## reaction RuCp2(g) + CH3OH(g) → Ru(s) + 2 CpH(g) + HCHO(g)
CCSD(T) with measured sublimation enthalpies results
298 K reaction enthalpy: 1.45 eV